We ran GGA-PBEsol on La2FeZnO6 (R-3) (at 10 GPa) (remark: without LO-TO splitting) and found that its highest phonon wavenumber at q = 0 (without LO–TO splitting) is 742 cm^-1.

We ran GGA-PBEsol on BaGeN (R-3m) (remark: without LO-TO splitting) and found that its highest phonon wavenumber at q = 0 (without LO–TO splitting) is 315 cm^-1.

When RuRh3Al4 (P4/mmm) is calculated with HSE06 (remark: without LO-TO splitting), the highest phonon wavenumber at q = 0 (without LO–TO splitting) is 431 cm^-1.

We ran r²SCAN on Ti4Mo4C3N (I4mm) (remark: without LO-TO splitting) and found that its highest phonon wavenumber at q = 0 (without LO–TO splitting) is 687 cm^-1.

We ran GGA-PBEsol on ZrSc7Bi4 (I-42m) (remark: without LO-TO splitting) and found that its highest phonon wavenumber at q = 0 (without LO–TO splitting) is 265 cm^-1.

When TiMnRu2 (P4/mmm) is calculated with HSE06 (remark: without LO-TO splitting), the highest phonon wavenumber at q = 0 (without LO–TO splitting) is 287 cm^-1.

We ran PET-MAD-S 1.6 (machine-learned potential) on CaMgLaAg (F-43m) (remark: without LO-TO splitting) and found that its highest phonon wavenumber at q = 0 (without LO–TO splitting) is 206 cm^-1.

When ordered PbSnSe0.5Te1.5 (R3m) (under biaxial strain of +0.5% in the (0001) plane) is calculated with r²SCAN (remark: doubtful: the cells may differ in a second way, such as a distortion that only some of them made, so their differences needn't come from the stated change; without LO-TO splitting), the highest phonon wavenumber at q = 0 (without LO–TO splitting) is 137 cm^-1.

We ran HSE06 on Al3P2As (I-4m2) (remark: without LO-TO splitting) and found that its highest phonon wavenumber at q = 0 (without LO–TO splitting) is 452 cm^-1.

When Cs3LaLu2S6 (Cm) is calculated with r²SCAN (remark: without LO-TO splitting), the highest phonon wavenumber at q = 0 (without LO–TO splitting) is 270 cm^-1.

When LiAuH2 (R-3m) is calculated with GGA-PBEsol (remark: without LO-TO splitting), the highest phonon wavenumber at q = 0 (without LO–TO splitting) is 2002 cm^-1.

When Ni4InSb (C2/m) is calculated with r²SCAN (remark: without LO-TO splitting), the highest phonon wavenumber at q = 0 (without LO–TO splitting) is 223 cm^-1.